Simulation summary

We ran DFT (r2SCAN) on Co substituting for Si at the B20 CoSi(001)/N-terminated TiN(111) coincidence interface (ground-state site, one antisite per 1.15 nm² of interface, 6:15 surface-cell match, rotation angle 0°, TiN under 1.5% and -2.4% in-plane strain) (remark: an idealized interface, with no sites tried inside the TiN; the host has moments that may be an artifact; the interface was relaxed in a higher electronic state) and found that its minimum Co-N separation at the Co antisite is 1.92 Å, its nearest-neighbour Co-Co distance of the antisite atom is 2.39 Å, its minimum Co-Si separation at the Co antisite is 2.49 Å, its minimum Co-Ti separation at the Co antisite is 2.62 Å, its Bader atomic charge, Co antisite atom is 0.52 e and its μ_Hirshfeld of the Co antisite is 1.71 μB.